Calculated properties

We ran RPBE on Zn diffusion along the Cu(111)/Al-terminated α-Al$_{2}$O$_{3}$(0001) coincidence interface (13:4 supercell match, relative rotation 13.9°, with the strain (-4.2% and -4.2%) applied to Al$_{2}$O$_{3}$) (remark: the same calculation in r2SCAN missed its lab check; an idealized interface; the cell's two interfaces act on each other across the thin layer) and found that its energy penalty for substitutional occupancy by Zn relative to its most stable state there is 0.02 eV.

We ran DFT-r2SCAN on Zn transport along the coincidence interface of Mo(110) with β-Si$_{3}$N$_{4}$(0001) (15:2 supercell match, relative rotation 19.5°, with the strain (3.6% and 1.5%) applied to Si$_{3}$N$_{4}$) (remark: this method missed its lab check; an idealized interface) and found that its energy penalty for substitutional occupancy by Zn relative to its most stable state there is 0.00 eV, its energy of substitutional Zn paired with an Mo-site vacancy, relative to the lowest-energy Zn state there is 0.96 eV and its ΔE of the Zn interstitial or interstitialcy vs. the most stable Zn configuration there is 0.63 eV.

When Zn migration along the Σ5 (310)[001] symmetric tilt grain boundary in fcc Rh is calculated with RPBE (remark: the same calculation in r2SCAN missed its lab check), the energy penalty for substitutional occupancy by Zn relative to its most stable state there is 0.00 eV, the energy of substitutional Zn paired with an Rh-site vacancy, relative to the lowest-energy Zn state there is 1.08 eV and the ΔE of the Zn interstitial or interstitialcy vs. the most stable Zn configuration there is 0.59 eV.